Relaxed structures from a DFT study of C on O's site next to interstitial H in HfZrO4 (Pc)

They can include metastable forms and reference structures, such as a clean host or a free molecule. Learned potentials proposed many of the starting structures, and made any amorphous part.

A periodic cell (CHHf24O95Zr24, charge -3), relaxed in HSE06:
145
Lattice="-5.2731 -10.1022 5.0861 -5.25 5.0511 -10.1482 5.2808 -5.0511 -10.1641" pbc="T T T"
Zr -0.114 -1.181 -17.762
O -1.415 -4.861 -16.494
O -1.333 0.214 -16.486
O -0.706 -2.192 -15.967
Hf -2.448 -6.221 -15.248
Hf 0.198 -3.867 -15.246
Hf -2.406 -1.143 -15.234
O -3.817 -5.262 -13.972
O -1.182 -4.873 -13.998
O -3.769 -0.142 -13.956
O -1.145 0.18 -13.957
O -1.914 -7.236 -13.458
O -4.544 -7.93 -13.427
O 0.723 -2.858 -13.442
O -1.904 -2.17 -13.421
O -4.542 -2.967 -13.321
Zr -2.762 -8.916 -12.689
Zr -5.399 -6.232 -12.691
Zr -0.133 -6.239 -12.729
Zr -2.763 -3.861 -12.709
Zr 2.504 -3.885 -12.712
Zr -0.102 -1.156 -12.679
Zr -2.777 1.195 -12.667
O -1.374 -4.866 -11.483
O -4.013 -10.291 -11.394
O -1.404 -9.922 -11.414
O -4.026 -5.232 -11.436
O 1.237 -5.246 -11.448
O 3.855 -4.877 -11.412
O -4.028 -0.199 -11.419
O -1.405 0.18 -11.404
O -0.697 -7.261 -10.972
O -3.351 -7.896 -10.937
O -3.299 -2.883 -10.858
O 1.923 -2.86 -10.929
O -0.692 -2.187 -10.884
O -3.341 2.182 -10.851
O -5.952 -7.239 -10.848
O -5.962 -2.204 -10.845
Hf -2.442 -6.206 -10.222
Hf 2.823 -6.241 -10.151
Hf 0.199 -3.88 -10.187
Hf -5.08 1.146 -10.153
Hf -2.433 -11.256 -10.12
Hf -5.021 -8.914 -10.109
Hf 0.197 -8.903 -10.131
Hf -5.055 -3.864 -10.141
Hf -2.437 -1.195 -10.134
O -1.202 -4.874 -9.007
O -1.127 -9.954 -8.875
O -3.82 -5.263 -8.909
O 1.458 -5.193 -8.929
O -6.458 -4.868 -8.886
O 4.09 -4.882 -8.888
O -3.812 -0.17 -8.888
O -6.443 0.175 -8.861
O -1.192 0.172 -8.869
O -3.765 -10.247 -8.848
O -1.893 -7.28 -8.571
O -1.908 -12.316 -8.362
O 0.782 -7.931 -8.403
O -7.182 -7.241 -8.352
O 0.738 -2.856 -8.394
O -4.581 -2.849 -8.375
O -4.518 -7.908 -8.305
O 3.36 -7.221 -8.334
O -7.202 -2.182 -8.319
O -1.905 -2.18 -8.325
O -4.551 2.181 -8.335
Zr -0.151 -11.305 -7.591
Zr 2.455 -8.907 -7.624
Zr -5.4 -6.222 -7.616
Zr -0.222 -6.167 -7.635
Zr -8.052 -3.878 -7.612
Zr -2.722 -3.948 -7.56
Zr 2.492 -3.89 -7.611
Zr -5.405 -1.206 -7.602
Zr -0.16 -1.218 -7.592
Zr -2.779 1.189 -7.606
Zr -2.66 -8.782 -7.467
O 1.353 -5.302 -6.371
O -4.126 -5.18 -6.377
O -4.065 -10.261 -6.298
O 1.183 -10.244 -6.333
O -1.477 -10.099 -6.349
O -0.976 -7.672 -6.264
O -9.311 -5.245 -6.321
O -6.71 -4.87 -6.33
C -1.329 -4.919 -6.343
O -4.053 -0.159 -6.347
O -1.419 0.193 -6.33
O -0.721 -12.348 -5.782
O 1.883 -7.89 -5.753
O -6.008 -7.249 -5.801
O 1.907 -2.861 -5.845
O -8.629 -2.848 -5.808
O -3.379 -2.811 -5.795
O -5.994 -2.193 -5.801
O -3.346 2.212 -5.798
O -3.405 -7.869 -5.735
O -0.684 -2.146 -5.734
Hf 0.183 -13.992 -5.076
Hf -5.097 -8.915 -5.05
Hf 0.169 -8.86 -5.05
Hf -7.716 -6.233 -5.065
Hf 0.159 -3.965 -5.114
Hf -5.073 -3.882 -5.084
Hf -2.438 -1.193 -5.066
Hf -2.484 -11.313 -5.05
Hf -2.27 -6.241 -5.012
H -0.316 -6.531 -4.544
O -3.84 -10.291 -3.784
O -1.212 -9.908 -3.817
O -9.084 -5.236 -3.785
O -3.828 -5.246 -3.83
O -6.459 -4.874 -3.804
O -3.835 -0.164 -3.829
O -1.194 0.189 -3.8
O -1.247 -4.706 -3.673
O -7.191 -7.231 -3.262
O -4.555 -2.874 -3.281
O -1.911 -12.289 -3.249
O -4.59 -7.945 -3.217
O 0.715 -2.86 -3.218
O -1.966 -2.122 -3.218
O -1.978 -7.221 -3.115
Zr -0.173 -6.234 -2.6
Zr -2.808 -8.941 -2.5
Zr -5.406 -6.227 -2.529
Zr -2.798 -3.875 -2.531
Zr -0.161 -1.208 -2.535
O -1.421 -9.944 -1.264
O -4.048 -5.229 -1.254
O -4.055 -10.283 -1.246
O -1.413 -4.873 -1.218
O -3.357 -7.928 -0.676
O -5.98 -7.242 -0.716
O -3.341 -2.858 -0.715
O -0.712 -2.197 -0.699
Hf -2.461 -11.303 0.002
Hf -5.103 -8.925 0.015
Hf -2.438 -6.241 0.009
O -3.834 -10.295 1.273
O -3.811 -5.262 1.283
O -4.581 -7.949 1.829

A periodic cell (CHHf24O95Zr24, charge -2, net moment 1 μB), relaxed in HSE06:
145
Lattice="-5.2731 -10.1022 5.0861 -5.25 5.0511 -10.1482 5.2808 -5.0511 -10.1641" pbc="T T T"
Zr -0.121 -1.165 -17.757
O -1.4 -4.833 -16.483
O -1.398 0.185 -16.497
O -0.693 -2.188 -15.958
Hf -2.424 -6.228 -15.225
Hf 0.189 -3.881 -15.233
Hf -2.427 -1.174 -15.232
O -3.817 -5.222 -13.97
O -3.805 -0.182 -13.966
O -1.169 0.15 -13.97
O -1.188 -4.851 -13.945
O -4.538 -7.92 -13.416
O -1.927 -7.219 -13.395
O -4.547 -2.872 -13.426
O 0.712 -2.874 -13.428
O -1.916 -2.187 -13.426
Zr -2.757 -8.928 -12.664
Zr -5.404 -6.235 -12.706
Zr -0.151 -6.244 -12.689
Zr -2.772 -3.87 -12.692
Zr 2.485 -3.873 -12.695
Zr -0.144 -1.19 -12.69
Zr -2.77 1.194 -12.691
O -4.039 -10.266 -11.394
O -1.41 -9.918 -11.354
O -4.034 -5.241 -11.424
O 1.223 -5.239 -11.42
O -1.408 -4.866 -11.404
O 3.84 -4.875 -11.425
O -4.042 -0.197 -11.407
O -1.413 0.159 -11.42
O -3.333 -7.902 -10.853
O -5.979 -7.254 -10.923
O -0.706 -7.24 -10.863
O -3.337 -2.853 -10.896
O 1.915 -2.86 -10.887
O -5.974 -2.205 -10.877
O -0.71 -2.202 -10.882
O -3.367 2.195 -10.912
Hf 2.829 -6.231 -10.152
Hf -5.069 -3.887 -10.151
Hf 0.188 -3.876 -10.159
Hf -2.454 -11.277 -10.122
Hf -5.074 -8.878 -10.094
Hf 0.182 -8.928 -10.137
Hf -2.452 -6.22 -10.134
Hf -2.452 -1.18 -10.148
Hf -5.074 1.169 -10.142
O -6.489 -4.869 -8.976
O -3.821 -10.281 -8.867
O -1.181 -9.925 -8.862
O -3.81 -5.185 -8.9
O 1.452 -5.226 -8.892
O -1.176 -4.873 -8.883
O 4.088 -4.872 -8.898
O -3.81 -0.163 -8.885
O -6.448 0.189 -8.86
O -1.182 0.169 -8.887
O -7.19 -7.297 -8.434
O -4.534 -2.855 -8.364
O 0.712 -2.875 -8.356
O -1.907 -2.185 -8.353
O -4.546 2.204 -8.354
O -1.946 -12.276 -8.323
O -4.548 -7.914 -8.319
O 0.716 -7.915 -8.341
O -1.911 -7.216 -8.332
O 3.349 -7.218 -8.339
O -7.17 -2.173 -8.324
Zr -8.046 -3.959 -7.668
Zr -0.14 -11.297 -7.608
Zr -2.81 -8.884 -7.6
Zr 2.492 -8.915 -7.616
Zr -0.133 -6.227 -7.611
Zr -2.77 -3.877 -7.615
Zr 2.496 -3.867 -7.621
Zr -5.429 -1.22 -7.565
Zr -0.143 -1.192 -7.613
Zr -2.784 1.186 -7.602
Zr -5.526 -6.125 -7.486
O 1.218 -10.262 -6.351
O -4.048 -10.293 -6.333
O -1.413 -9.913 -6.337
O -3.912 -5.268 -6.32
O -9.372 -5.227 -6.333
O 1.242 -5.242 -6.344
O -1.356 -4.843 -6.336
O -4.026 -0.157 -6.339
O -1.403 0.182 -6.342
C -6.647 -4.717 -6.234
O -0.736 -12.297 -5.809
O -3.332 -7.931 -5.757
O 1.919 -7.902 -5.804
O -6.028 -7.319 -5.793
O -0.707 -7.237 -5.808
O 1.901 -2.859 -5.84
O -8.661 -2.789 -5.795
O -3.332 -2.834 -5.835
O -0.706 -2.18 -5.792
O -3.357 2.203 -5.791
O -5.904 -2.073 -5.689
H -7.085 -3.922 -5.616
Hf 0.194 -13.961 -5.083
Hf -2.454 -11.272 -5.091
Hf -5.084 -8.937 -5.064
Hf 0.18 -8.926 -5.088
Hf -2.428 -6.221 -5.076
Hf 0.188 -3.876 -5.076
Hf -2.454 -1.167 -5.077
Hf -7.715 -6.245 -5.048
Hf -5.004 -3.91 -5.049
O -3.826 -10.295 -3.808
O -1.197 -9.927 -3.832
O -9.083 -5.21 -3.791
O -3.801 -5.241 -3.776
O -1.187 -4.881 -3.803
O -3.841 -0.183 -3.807
O -1.224 0.187 -3.81
O -6.431 -4.877 -3.67
O -1.929 -12.287 -3.29
O -4.565 -7.929 -3.265
O -1.918 -7.239 -3.264
O 0.679 -2.9 -3.261
O -1.94 -2.188 -3.277
O -7.182 -7.248 -3.226
O -4.542 -2.87 -3.193
Zr -2.791 -8.918 -2.545
Zr -5.42 -6.247 -2.486
Zr -0.154 -6.243 -2.528
Zr -2.785 -3.867 -2.498
Zr -0.166 -1.193 -2.542
O -4.041 -10.276 -1.281
O -1.412 -9.926 -1.309
O -4.053 -5.229 -1.233
O -1.417 -4.884 -1.243
O -3.362 -7.903 -0.736
O -6.004 -7.252 -0.694
O -3.349 -2.865 -0.685
O -0.743 -2.212 -0.728
Hf -2.452 -11.288 -0.027
Hf -5.091 -8.935 0.01
Hf -2.446 -6.25 0.04
O -3.906 -10.373 1.228
O -3.83 -5.226 1.281
O -4.615 -7.919 1.777

A periodic cell (CHHf24O95Zr24, charge -1), relaxed in HSE06:
145
Lattice="-5.2731 -10.1022 5.0861 -5.25 5.0511 -10.1482 5.2808 -5.0511 -10.1641" pbc="T T T"
Zr -0.131 -1.187 -17.766
O -1.389 -4.875 -16.481
O -1.389 0.182 -16.491
O -0.696 -2.195 -15.959
Hf -2.42 -6.248 -15.216
Hf 0.203 -3.871 -15.228
Hf -2.427 -1.177 -15.221
O -3.806 -5.232 -13.956
O -1.172 -4.866 -13.961
O -3.784 -0.171 -13.956
O -1.166 0.178 -13.961
O -4.552 -7.928 -13.422
O -1.93 -7.207 -13.389
O -4.524 -2.868 -13.429
O 0.727 -2.858 -13.428
O -1.9 -2.179 -13.42
Zr -2.791 -8.917 -12.69
Zr -5.401 -6.236 -12.684
Zr -0.142 -6.224 -12.683
Zr -2.767 -3.868 -12.693
Zr 2.497 -3.864 -12.691
Zr -0.133 -1.176 -12.681
Zr -2.768 1.188 -12.679
O -4.038 -10.281 -11.407
O -1.419 -9.916 -11.403
O -4.031 -5.231 -11.426
O 1.233 -5.223 -11.419
O -1.401 -4.856 -11.413
O 3.868 -4.872 -11.422
O -4.036 -0.183 -11.412
O -1.403 0.183 -11.413
O -3.346 -7.904 -10.87
O -5.971 -7.245 -10.873
O -0.709 -7.241 -10.875
O -3.341 -2.853 -10.887
O 1.926 -2.857 -10.878
O -5.983 -2.198 -10.878
O -0.704 -2.19 -10.879
O -3.352 2.194 -10.877
Hf -2.441 -6.226 -10.157
Hf 2.824 -6.227 -10.151
Hf -5.079 -3.874 -10.162
Hf 0.188 -3.867 -10.152
Hf -2.445 -1.172 -10.153
Hf -2.442 -11.284 -10.132
Hf -5.073 -8.922 -10.141
Hf 0.186 -8.921 -10.122
Hf -5.083 1.164 -10.141
O -3.816 -10.274 -8.872
O -1.186 -9.925 -8.87
O -3.822 -5.224 -8.914
O 1.445 -5.228 -8.89
O -6.45 -4.872 -8.883
O -1.187 -4.874 -8.901
O 4.069 -4.873 -8.89
O -3.814 -0.177 -8.882
O -6.447 0.165 -8.865
O -1.192 0.174 -8.889
O 3.348 -7.234 -8.352
O -4.551 -2.863 -8.374
O -1.911 -2.177 -8.359
O -1.927 -12.273 -8.318
O -4.549 -7.918 -8.342
O 0.723 -7.92 -8.332
O -7.182 -7.236 -8.345
O -1.921 -7.226 -8.343
O 0.711 -2.874 -8.343
O -7.187 -2.188 -8.321
O -4.56 2.175 -8.341
Zr -0.14 -11.288 -7.599
Zr -2.78 -8.913 -7.596
Zr 2.496 -8.921 -7.592
Zr -5.414 -6.233 -7.61
Zr -0.134 -6.23 -7.622
Zr -8.036 -3.872 -7.587
Zr -2.786 -3.857 -7.636
Zr 2.487 -3.866 -7.61
Zr -5.414 -1.214 -7.57
Zr -0.145 -1.18 -7.609
Zr -2.784 1.181 -7.61
O -4.005 -5.229 -6.402
O -1.379 -4.835 -6.37
O -4.043 -10.278 -6.322
O 1.224 -10.289 -6.32
O -1.409 -9.923 -6.332
O -9.306 -5.238 -6.323
O 1.236 -5.24 -6.339
O -6.662 -4.892 -6.334
O -4.043 -0.17 -6.335
O -1.411 0.179 -6.34
O -3.357 -2.833 -5.851
O -0.713 -12.302 -5.796
O -3.348 -7.912 -5.799
O 1.937 -7.917 -5.79
O -5.989 -7.254 -5.802
O -0.68 -7.255 -5.84
O -8.616 -2.871 -5.776
O 1.928 -2.861 -5.806
O -5.985 -2.212 -5.78
O -0.707 -2.189 -5.801
O -3.351 2.203 -5.805
Hf -2.434 -6.198 -5.157
Hf 0.176 -13.985 -5.075
Hf -2.448 -11.28 -5.069
Hf 0.183 -8.926 -5.069
Hf -7.726 -6.223 -5.069
Hf 0.19 -3.876 -5.073
Hf -2.452 -1.185 -5.076
Hf -5.078 -8.906 -5.038
Hf -5.023 -3.945 -5.007
O -3.822 -10.299 -3.801
O -1.183 -9.946 -3.812
O -9.127 -5.247 -3.795
O -1.138 -4.906 -3.821
O -6.554 -4.818 -3.795
O -3.814 -0.155 -3.809
O -1.188 0.187 -3.806
C -3.85 -5.31 -3.746
O -1.927 -12.291 -3.265
O -1.881 -7.297 -3.305
O -7.206 -7.234 -3.278
O 0.714 -2.865 -3.275
O -4.542 -2.797 -3.287
O -1.911 -2.176 -3.294
O -4.595 -7.991 -3.185
H -3.27 -6.032 -3.158
Zr -2.798 -8.918 -2.528
Zr -5.48 -6.199 -2.521
Zr -0.155 -6.246 -2.538
Zr -2.799 -3.839 -2.501
Zr -0.157 -1.188 -2.541
O -1.412 -9.927 -1.263
O -1.422 -4.883 -1.256
O -4.045 -10.301 -1.243
O -4.071 -5.237 -1.15
O -3.343 -7.917 -0.702
O -6.003 -7.25 -0.656
O -3.381 -2.834 -0.692
O -0.735 -2.206 -0.733
Hf -2.459 -11.277 0.005
Hf -5.085 -8.92 0.014
Hf -2.47 -6.221 0.025
O -3.828 -10.282 1.283
O -3.826 -5.23 1.327
O -4.565 -7.925 1.83

A periodic cell (CHHf24O95Zr24, charge +1), relaxed in HSE06:
145
Lattice="-5.2731 -10.1022 5.0861 -5.25 5.0511 -10.1482 5.2808 -5.0511 -10.1641" pbc="T T T"
Zr -0.143 -1.201 -17.773
O -1.387 -4.861 -16.5
O -1.38 0.175 -16.489
O -0.7 -2.194 -15.958
Hf -2.413 -6.206 -15.28
Hf 0.206 -3.855 -15.225
Hf -2.433 -1.174 -15.218
O -3.773 -5.272 -13.953
O -1.21 -4.855 -13.969
O -1.17 0.18 -13.966
O -3.804 -0.179 -13.95
O -1.561 -7.428 -13.451
O -4.429 -7.893 -13.447
O -4.545 -2.887 -13.434
O 0.717 -2.876 -13.399
O -1.911 -2.172 -13.414
Zr -2.81 -9.014 -12.687
Zr -5.388 -6.233 -12.678
Zr -2.789 -3.849 -12.684
Zr 2.528 -3.817 -12.663
Zr -0.136 -1.173 -12.682
Zr -2.775 1.178 -12.684
Zr -0.083 -5.955 -12.57
O -4.018 -10.293 -11.425
O -1.395 -9.913 -11.419
O -4.036 -5.226 -11.413
O 3.875 -4.866 -11.412
O -1.432 -4.806 -11.369
O -4.04 -0.19 -11.404
O -1.405 0.181 -11.417
O 1.287 -5.131 -11.328
O -3.323 -7.908 -10.916
O -5.968 -7.257 -10.886
O -3.357 -2.835 -10.892
O 1.935 -2.802 -10.866
O -5.986 -2.204 -10.881
O -0.698 -2.167 -10.857
O -3.358 2.169 -10.883
O -0.68 -7.147 -10.759
Hf -2.43 -11.277 -10.146
Hf -5.068 -8.928 -10.146
Hf 0.187 -8.884 -10.147
Hf -2.44 -6.237 -10.124
Hf 2.827 -6.209 -10.142
Hf -5.075 -3.876 -10.145
Hf 0.198 -3.801 -10.068
Hf -2.443 -1.174 -10.145
Hf -5.067 1.174 -10.134
O -3.814 -10.285 -8.888
O -1.184 -9.909 -8.892
O -3.821 -5.218 -8.886
O -6.454 -4.882 -8.896
O 4.091 -4.863 -8.887
O -3.815 -0.181 -8.873
O -6.46 0.175 -8.884
O -1.179 0.178 -8.877
O 1.461 -5.214 -8.848
O -1.182 -4.854 -8.85
O -1.904 -12.267 -8.356
O -4.536 -7.923 -8.37
O -7.191 -7.245 -8.354
O 3.35 -7.233 -8.367
O -7.195 -2.188 -8.369
O 0.725 -7.915 -8.34
O -1.929 -7.218 -8.308
O -4.551 -2.874 -8.348
O 0.737 -2.843 -8.309
O -1.913 -2.19 -8.346
O -4.561 2.166 -8.333
Zr -0.134 -11.272 -7.621
Zr -2.774 -8.915 -7.598
Zr 2.491 -8.914 -7.622
Zr -5.413 -6.258 -7.631
Zr -0.144 -6.227 -7.597
Zr -8.053 -3.865 -7.618
Zr -2.778 -3.874 -7.6
Zr 2.507 -3.86 -7.589
Zr -5.41 -1.185 -7.624
Zr -0.162 -1.166 -7.589
Zr -2.78 1.176 -7.593
O -4.013 -5.305 -6.357
O -6.694 -4.906 -6.378
O -4.033 -10.27 -6.338
O 1.258 -10.299 -6.343
O -1.38 -9.913 -6.342
O -9.319 -5.237 -6.335
O 1.231 -5.234 -6.323
O -1.405 -4.86 -6.31
O -4.056 -0.19 -6.308
O -1.42 0.177 -6.323
O -6.038 -2.212 -5.904
O -0.705 -12.297 -5.822
O -3.335 -7.919 -5.784
O 1.925 -7.912 -5.806
O -5.992 -7.269 -5.826
O -0.714 -7.239 -5.781
O -8.601 -2.862 -5.791
O -3.403 -2.861 -5.802
O 1.914 -2.856 -5.794
O -0.744 -2.195 -5.783
O -3.351 2.197 -5.782
Hf -5.162 -3.913 -5.202
Hf 0.192 -13.97 -5.085
Hf -2.427 -11.253 -5.058
Hf -5.079 -8.925 -5.07
Hf 0.193 -8.922 -5.088
Hf -7.726 -6.262 -5.082
Hf -2.461 -6.218 -5.061
Hf 0.18 -3.874 -5.07
Hf -2.486 -1.193 -5.065
O -6.511 -5.001 -3.87
O -3.813 -10.267 -3.796
O -1.167 -9.916 -3.806
O -9.125 -5.271 -3.804
O -3.829 -5.08 -3.807
O -1.171 -4.886 -3.784
O -3.817 -0.145 -3.759
O -1.2 0.16 -3.795
O -1.882 -12.294 -3.277
O -4.544 -7.883 -3.293
O -7.202 -7.274 -3.261
O 0.674 -2.87 -3.263
C -5.391 -2.824 -3.285
O -2.041 -2.203 -3.262
O -1.944 -7.21 -3.247
Zr -2.78 -8.912 -2.523
Zr -0.133 -6.26 -2.528
Zr -5.427 -6.247 -2.537
Zr -2.694 -3.931 -2.469
H -5.346 -3.565 -2.488
Zr -0.168 -1.188 -2.527
O -4.057 -10.281 -1.253
O -1.416 -9.93 -1.272
O -4.037 -5.229 -1.259
O -1.4 -4.884 -1.248
O -3.385 -2.814 -0.787
O -3.371 -7.918 -0.724
O -5.992 -7.248 -0.732
O -0.748 -2.214 -0.738
Hf -2.459 -11.277 0.004
Hf -5.105 -8.935 0.016
Hf -2.473 -6.253 0.013
O -3.839 -10.281 1.27
O -3.837 -5.213 1.268
O -4.572 -7.915 1.806

A periodic cell (CHHf24O95Zr24, charge +2, net moment 1 μB), relaxed in HSE06:
145
Lattice="-5.2731 -10.1022 5.0861 -5.25 5.0511 -10.1482 5.2808 -5.0511 -10.1641" pbc="T T T"
Zr -0.123 -1.214 -17.738
O -1.347 -4.884 -16.491
O -1.399 0.175 -16.492
O -0.696 -2.191 -15.947
Hf 0.242 -3.848 -15.231
Hf -2.444 -1.168 -15.22
Hf -2.481 -5.896 -15.075
O -3.811 -0.152 -13.964
O -1.176 0.183 -13.968
O -3.841 -5.106 -13.866
O -1.165 -4.789 -13.938
O -4.465 -7.848 -13.564
O -1.923 -7.132 -13.36
O -4.544 -2.805 -13.415
O 0.747 -2.846 -13.436
O -1.915 -2.14 -13.402
Zr -2.767 -8.885 -12.669
Zr -5.401 -6.232 -12.665
Zr -0.137 -6.245 -12.66
Zr 2.493 -3.86 -12.689
Zr -0.127 -1.166 -12.692
Zr -2.769 1.195 -12.698
Zr -2.771 -3.763 -12.585
O -4.03 -10.267 -11.421
O -1.403 -9.914 -11.41
O -4.05 -5.208 -11.377
O 1.224 -5.225 -11.409
O -1.404 -4.859 -11.399
O 3.833 -4.884 -11.402
O -4.019 -0.151 -11.407
O -1.387 0.206 -11.415
O -3.365 -7.883 -10.915
O -5.983 -7.271 -10.914
O -0.706 -7.245 -10.865
O 1.949 -2.855 -10.881
O -5.976 -2.177 -10.888
O -0.719 -2.195 -10.897
O -3.365 2.261 -10.915
O -3.357 -2.822 -10.834
Hf 2.788 -6.246 -10.151
Hf 0.189 -3.863 -10.151
Hf -5.076 1.205 -10.16
Hf -2.434 -11.269 -10.139
Hf -5.079 -8.937 -10.144
Hf 0.184 -8.93 -10.143
Hf -2.452 -6.216 -10.146
Hf -5.091 -3.855 -10.14
Hf -2.42 -1.141 -10.146
O -3.81 -10.279 -8.89
O -1.18 -9.928 -8.883
O -3.826 -5.215 -8.868
O 1.435 -5.23 -8.884
O -6.459 -4.898 -8.925
O -1.196 -4.859 -8.886
O 4.054 -4.902 -8.868
O -3.833 -0.177 -8.884
O -6.452 0.196 -8.891
O -1.185 0.177 -8.88
O -4.534 -7.936 -8.355
O -7.167 -7.242 -8.375
O -1.918 -7.233 -8.353
O 0.715 -2.865 -8.354
O -7.131 -2.184 -8.398
O -1.885 -12.29 -8.347
O 0.725 -7.919 -8.342
O 3.346 -7.243 -8.348
O -4.571 -2.866 -8.317
O -1.928 -2.175 -8.349
O -4.548 2.17 -8.339
Zr -7.989 -3.922 -7.786
Zr -5.397 -1.133 -7.685
Zr -0.127 -11.298 -7.618
Zr -2.764 -8.926 -7.604
Zr 2.48 -8.903 -7.613
Zr -5.396 -6.266 -7.618
Zr -0.155 -6.22 -7.629
Zr -2.778 -3.859 -7.611
Zr 2.465 -3.872 -7.603
Zr -0.153 -1.194 -7.605
Zr -2.769 1.184 -7.604
O -6.63 -4.943 -6.395
O -4.025 -10.293 -6.339
O 1.238 -10.298 -6.282
O -1.385 -9.94 -6.335
O -3.991 -5.288 -6.329
O 1.22 -5.249 -6.337
O -9.289 -5.021 -6.336
O -1.404 -4.857 -6.337
O -4.06 -0.216 -6.329
O -1.42 0.181 -6.323
O -0.606 -12.33 -5.824
O -3.329 -7.932 -5.793
O 1.941 -7.942 -5.776
O -5.967 -7.258 -5.792
O -0.71 -7.237 -5.82
O 1.89 -2.862 -5.83
O -3.441 -2.837 -5.8
O -6.268 -2.411 -5.759
O -0.753 -2.208 -5.809
O -3.341 2.201 -5.814
C -7.573 -2.89 -5.749
Hf -2.43 -11.281 -5.068
Hf -5.065 -8.934 -5.068
Hf 0.155 -8.883 -5.051
Hf -2.425 -6.252 -5.079
Hf -7.696 -6.233 -5.063
Hf 0.167 -3.879 -5.072
Hf -2.456 -1.182 -5.057
Hf 0.055 -14.054 -5.007
Hf -4.989 -4.011 -5.029
H -7.675 -3.596 -4.933
O -3.807 -10.294 -3.814
O -1.183 -9.94 -3.804
O -3.818 -5.25 -3.795
O -9.105 -5.224 -3.799
O -6.444 -4.889 -3.787
O -1.207 -4.867 -3.807
O -3.83 -0.171 -3.799
O -1.192 0.182 -3.79
O -1.883 -12.327 -3.299
O -4.559 -7.93 -3.257
O -7.194 -7.243 -3.273
O -1.917 -7.242 -3.279
O -4.558 -2.871 -3.284
O 0.695 -2.862 -3.268
O -1.919 -2.173 -3.255
Zr -2.788 -8.918 -2.533
Zr -5.422 -6.263 -2.498
Zr -0.157 -6.202 -2.526
Zr -2.781 -3.856 -2.52
Zr -0.146 -1.172 -2.52
O -4.061 -10.284 -1.27
O -1.424 -9.933 -1.275
O -1.413 -4.841 -1.254
O -4.049 -5.235 -1.249
O -3.353 -7.923 -0.71
O -5.991 -7.251 -0.716
O -3.362 -2.859 -0.728
O -0.712 -2.155 -0.706
Hf -2.463 -11.311 -0.033
Hf -5.102 -8.939 0.004
Hf -2.464 -6.225 -0.007
O -3.863 -10.346 1.236
O -3.828 -5.23 1.297
O -4.505 -7.924 1.809
